DFT results

Sc3ReO [C2/m, monoclinic]
functional: r²SCAN
atomic volume: 16.2 Å³/atom

Ir(111) on Ti-ended CaTiO3(010) (orthorhombic perovskite structure)
functional: r2SCAN+rVV10
film–substrate separation: 2.08 Å

GaSb (111)A (F-43m)/Ca2PI (0001) (R-3m) interface
functional: r2SCAN+rVV10
work of separation W_sep: 0.395 J/m2
shortest interfacial contact distance: 2.80 Å
dipole potential step across the interface: -0.171 eV

Au(001) on Sc2O3(110) (bixbyite structure)
functional: r2SCAN+rVV10
remark: this method failed a lab check: a work of adhesion's change between two substrates
work of separation W_sep: 0.930 J/m2
interfacial work of adhesion (bounded above by 2γ of the metal): 0.930 J/m2
θ_c: 109 deg

CuTe (001) (Pmmn)/CaCd2Sb2 (0001) (P-3m1) interface
functional: r2SCAN+rVV10
remark: this method failed a lab check: work of separation
work of separation W_sep: 0.463 J/m2

CuFeO2 (01-12) (R-3m)/Ga2O3 (100) (C2/m) interface
functional: r2SCAN+rVV10
work of separation W_sep: 1.53 J/m2
shortest interfacial contact distance: 1.95 Å
dipole potential step across the interface: 0.00934 eV

Ba2PbO4 (110) (I4/mmm)/CuInSe2 (103) (I-42d) interface
functional: r2SCAN+rVV10
work of separation W_sep: 1.05 J/m2
shortest interfacial contact distance: 2.00 Å
dipole potential step across the interface: -0.460 eV

Lu3Ca on amorphous HfSiO4
functional: r²SCAN
remark: a learned potential made the glass
metal work function after separation from the dielectric: 2.74 eV
work per unit area to separate the interface without relaxation: 2.86 J/m2

Im-3m Nb(110) on Ima2 Ca2Ga2O5(110)
functional: r2SCAN+rVV10
remark: this method failed a lab check: work of separation
work of separation W_sep: 1.65 J/m2

zinc blende gallium(III) phosphide
functional: HSE
calculated VBM–CBM gap: 2.25 eV
measured: band gap = 2.26 eV (cubic, 300 K)

CaI2 on Bi2Te2Se
functional: r2SCAN+rVV10 with HSE06 band edges
conduction band lineup (CaI2 measured from Bi2Te2Se): 2.52 eV

Al0.375Ga0.625As/In0.0625Al0.9375As0.6875P0.3125 on GaAs(001)
functional: HSE06 + SOC
conduction band lineup (In0.0625Al0.9375As0.6875P0.3125 measured from Al0.375Ga0.625As): -0.278 eV
valence band lineup (Al0.375Ga0.625As measured from In0.0625Al0.9375As0.6875P0.3125): 0.425 eV
calculated bandgap of Al0.375Ga0.625As: 1.81 eV
calculated bandgap of In0.0625Al0.9375As0.6875P0.3125: 1.96 eV

Pm-3m BaMoO3(110) on Ia-3 La2O3(110)
functional: r2SCAN+rVV10
remark: this method failed a lab check: work of separation
work of separation W_sep: 1.07 J/m2

Ta on Si(111)
functional: r²SCAN
areal energy density of the interface: 0.194 J/m2

film of Nb (110) (Im-3m) on SrTa2O6 (100) (Pnma)
functional: r2SCAN+rVV10 with HSE06 band edges
remark: this method failed a lab check: a barrier's change between two metals on one substrate
n-SBH: 0.258 eV
p-SBH: 4.54 eV

LaTe (100) (Fm-3m)/Cu (111) (Fm-3m) interface, fit 2
functional: r2SCAN+rVV10
work of separation W_sep: 1.63 J/m2
shortest interfacial contact distance: 2.72 Å
ΔΦ (LaTe relative to Cu): -2.04 eV